Computed values

1. KLaFe2O6 in P4/mmm, Zn substituting for Fe, 1 in 8: HSE06 density of states within about 0.4 eV of the Fermi level 0.068 states/eV per atom, spin polarisation near the Fermi level 93.51 %, net spin moment of the cell 26 μB, largest spin moment on one atom 3.667 μB
2. La2Cu3PtGe4 in P-4m2, neutral La vacancy, 30-atom cell: HSE06 density of states within about 0.4 eV of the Fermi level 0.384 states/eV per atom
3. TaNbSnTe$_{6}$ in Cm: LDA density of states within about 0.4 eV of the Fermi level 0.491 states/eV per atom, energy of mixing from Ta2SnTe6 and Nb2SnTe6 in the C2/m structure -0.061 meV/atom
4. Hf3ZrC3N in Cm, S substituting for N (next to 3 Hf and 3 Zr), 1 in 6: OFR2 density of states within about 0.4 eV of the Fermi level 0.175 states/eV per atom
5. V$_{5}$S$_{8}$ in C2/m, point defect Ga$_\text{S}$ (site 2 of 3), 12.5% Ga: optB86b-vdW density of states within about 0.4 eV of the Fermi level 0.632 states/eV per atom, spin polarisation near the Fermi level 12.43 %, net spin moment of the cell 1.586 μB, largest spin moment on one atom 1.474 μB
6. Pd$_{2}$AgSe$_{4}$ in I4$_{1}$/amd, point defect Au$_\text{Ag}$, 1 in 4: LDA density of states within about 0.4 eV of the Fermi level 0.469 states/eV per atom
7. TiAl3-type Pd$_{3}$In in I4/mmm: r2SCAN (remark: doubtful: the average over energy may be far from the value at the Fermi level itself, and can even change the other way) density of states within about 0.4 eV of the Fermi level 0.487 states/eV per atom
8. TaSiC$_{2}$ in P-4m2, point defect V$_\text{C}^{×}$ (next to 2 Si and 2 Ta), 32-atom cell: r2SCAN-L density of states within about 0.4 eV of the Fermi level 0.326 states/eV per atom
9. NiCuZnAl in P4mm, point defect Cu$_\text{Zn}^{×}$, 32-atom cell: HSE12 density of states within about 0.4 eV of the Fermi level 0.235 states/eV per atom
10. Co$_{3}$Te$_{4}$ in R-3m, point defect Co$_\text{i}^{×}$, 28-atom cell: rVV10 density of states within about 0.4 eV of the Fermi level 0.897 states/eV per atom, spin polarisation near the Fermi level -26.77 %, net spin moment of the cell 6.272 μB, largest spin moment on one atom 0.965 μB
11. La$_{3}$Ru$_{2}$Zn$_{9}$ in C2/m: r2SCAN+rVV10 density of states within about 0.4 eV of the Fermi level 0.595 states/eV per atom
12. V2WMoS8 in P-6m2: r2SCAN+D3(BJ)-ATM density of states within about 0.4 eV of the Fermi level 0.175 states/eV per atom, spin polarisation near the Fermi level -56.73 %, largest spin moment on one atom 0.952 μB
13. Y$_{5}$Ge$_{3}$ in P6$_{3}$/mcm: HSE06 density of states within about 0.4 eV of the Fermi level 0.418 states/eV per atom
14. GaAlAs$_{2}$ in P-3m1: r2SCAN+SOC density of states within about 0.4 eV of the Fermi level 0.315 states/eV per atom
15. kingstonite (Rh$_{3}$S$_{4}$) in C2/m, point defect Rh$_\text{S}^{×}$ (site 2 of 4), 42-atom cell: vdW-DF-C09 density of states within about 0.4 eV of the Fermi level 0.344 states/eV per atom
16. VAu3 in Pm-3m: HSEsol (remark: doubtful) density of states within about 0.4 eV of the Fermi level 0.375 states/eV per atom
17. TiCrIr6 in #187, neutral Cr on the Ir site (Cr_Ir) (site 2 of 2), 24-atom supercell: PBEsol density of states within about 0.4 eV of the Fermi level 0.673 states/eV per atom, spin polarisation near the Fermi level -1.14 %, net spin moment of the cell 1.394 μB, largest spin moment on one atom 1.719 μB
18. CaRh$_{6}$As$_{4}$ in P-6m2, point defect Si$_\text{As}$ (9-fold site), 1 in 12: HSE03 density of states within about 0.4 eV of the Fermi level 0.363 states/eV per atom
19. Si5C in P2/m, neutral C vacancy, 48-atom cell: HSE06 density of states within about 0.4 eV of the Fermi level 0.118 states/eV per atom
20. CaPtGeSi$_{2}$ in I4mm, point defect As$_\text{Ge}$, 1 in 9: HISS density of states within about 0.4 eV of the Fermi level 0.218 states/eV per atom
21. BaAg2ZnF8 in P-1: HSE06 density of states within about 0.4 eV of the Fermi level 0.371 states/eV per atom
22. TaNb$_{2}$WCo$_{8}$ in P3m1: r2SCAN+SOC density of states within about 0.4 eV of the Fermi level 1.402 states/eV per atom
23. Ca$_{8}$PdAu$_{5}$Zn$_{2}$ in Fmm2: r2SCAN+rVV10 density of states within about 0.4 eV of the Fermi level 0.526 states/eV per atom, energy of mixing from Ca4Au3Zn and Ca4Pd3Zn in the Pmm2 structure -0.732 meV/atom
24. TiPtTe$_{4}$ in P-3m1, point defect Bi$_\text{Te}$ (next to 3 Ti), 1 in 16: r2SCAN (remark: doubtful) density of states within about 0.4 eV of the Fermi level 0.359 states/eV per atom
25. TiAl$_{2}$ in Cmmm, point defect Ru$_\text{Ti}$, 1 in 12: r2SCAN+D3(BJ) density of states within about 0.4 eV of the Fermi level 0.468 states/eV per atom
26. Ru2NiCuAl2 in P4mm, neutral Ni-on-Cu antisite, 24-atom cell: rVV10 density of states within about 0.4 eV of the Fermi level 0.935 states/eV per atom
27. Ca3Zn9InGa2 in Fmm2: BEEF-vdW density of states within about 0.4 eV of the Fermi level 0.414 states/eV per atom
28. D022 TaPd$_{3}$ in I4/mmm, point defect Sc$_\text{Pd}$ (site 1 of 2), 1 in 27: HSE06 density of states within about 0.4 eV of the Fermi level 0.350 states/eV per atom
29. PdGaAl in I4mm: r2SCAN density of states within about 0.4 eV of the Fermi level 0.229 states/eV per atom
30. LaRh$_{4}$Sn$_{6}$ in I-42m: rVV10 density of states within about 0.4 eV of the Fermi level 0.455 states/eV per atom
31. Sn$_{4}$Si$_{4}$C$_{3}$Ge$_{5}$ in P1, point defect Sb$_\text{Si}$ (site 1 of 4), 1 in 8: HSE06 density of states within about 0.4 eV of the Fermi level 0.069 states/eV per atom
32. Mg$_{5}$Ni in P-62m: LAK density of states within about 0.4 eV of the Fermi level 0.425 states/eV per atom